According to DFT-HSE06, hafnium incorporated on the zirconium sublattice neighboring carbon incorporated on the oxygen sublattice in monoclinic zirconium(IV) oxide (charge +1, spin 1/2, on the O site with 3 Zr at a mean 2.09 Å, about C1 symmetry) has a combined contribution of all carbon atoms to the net spin magnetisation of 0.71 electrons, a combined contribution of all hafnium atoms to the net spin magnetisation of 0.02 electrons, a combined contribution of all oxygen atoms to the net spin magnetisation of 0.22 electrons and a combined contribution of all zirconium atoms to the net spin magnetisation of 0.06 electrons.
According to PBEsol on HSE06 geometries, F on C's site next to Ge on Si's site in 4H-SiC (P63mc) (4H polytype, charge 0, spin 1/2, on the hexagonal site of Si and the quasi-cubic site of C, about C1 symmetry) has a combined contribution of all carbon atoms to the net spin magnetisation of 0.30 electrons, a combined contribution of all fluorine atoms to the net spin magnetisation of 0.02 electrons, a combined contribution of all germanium atoms to the net spin magnetisation of 0.01 electrons and a combined contribution of all silicon atoms to the net spin magnetisation of 0.68 electrons.
According to DD-PBE0 on HSE06 geometries, O on C's site next to Sn on C's site in C (Fd-3m) (charge +1, spin 1/2, about Cs symmetry) has a combined contribution of all carbon atoms to the net spin magnetisation of 0.90 electrons, a combined contribution of all oxygen atoms to the net spin magnetisation of 0.09 electrons and a combined contribution of all tin atoms to the net spin magnetisation of 0.01 electrons.
According to r2SCAN on HSE06 geometries, scandium incorporated on the hafnium sublattice neighboring carbon incorporated on the oxygen sublattice in hafnium zirconate (Pc) (polar orthorhombic phase, Hf and Zr in alternate (001) planes, charge +2, spin 1/2, on the O site with 1 Hf and 2 Zr at a mean 2.11 Å, about C1 symmetry) has a combined contribution of all carbon atoms to the net spin magnetisation of 0.53 electrons, a combined contribution of all hafnium atoms to the net spin magnetisation of 0.00 electrons, a combined contribution of all oxygen atoms to the net spin magnetisation of 0.26 electrons, a combined contribution of all scandium atoms to the net spin magnetisation of 0.08 electrons and a combined contribution of all zirconium atoms to the net spin magnetisation of 0.12 electrons.
According to r2SCAN on HSE06 geometries, silicon incorporated on the hafnium sublattice neighboring carbon incorporated on the oxygen sublattice in ferroelectric orthorhombic hafnium(IV) oxide (charge -1, spin 1/2, on the O site with 4 Hf at a mean 2.18 Å, about C1 symmetry) (remark: this charge is never the stable one; the electron may be partly the host's own) has a combined contribution of all carbon atoms to the net spin magnetisation of 0.70 electrons, a combined contribution of all hafnium atoms to the net spin magnetisation of 0.10 electrons, a combined contribution of all oxygen atoms to the net spin magnetisation of 0.19 electrons and a combined contribution of all silicon atoms to the net spin magnetisation of 0.00 electrons.